low-density non-crystalline InGaZnO₄ (mass density 4.75 g/cm³), Ga atom (with a share of the trapped electrons; neighbours O at 1.82, 1.91 and 2.03 Å; nearest metal Zn at 2.49 Å; 2.35 Å from the defect) at an O vacancy (charge 0; the missing O was bonded to 2 Ga and 1 Zn; nearest metals Ga at 2.1 Å, Ga at 2.4 Å, Zn at 2.6 Å, In at 3.6 Å and In at 3.6 Å); r2SCAN (remark: such values missed their lab check; a learned potential made the glass); quadrupole coupling C_Q of ⁷¹Ga: -27.1 MHz; field-gradient asymmetry η: 0.63